According to HSE06 on r2SCAN+rVV10 geometries, polar orthorhombic (Pca21) HfO2 with Al on 6.25% of the cation sites and W on 3.12% of the cation sites (stress-free, one quasi-random Hf29Al2WO64 cell, lowest unconstrained path found for polarization reversal in 32 formula units) (remark: not checked against measurements) has an energy barrier for polarization reversal of 29.4 meV per formula unit.